DFT results

With r²SCAN, we obtain for Ba2MgInGe2 in Pmm2 a mean atomic volume of 31 A^3/atom.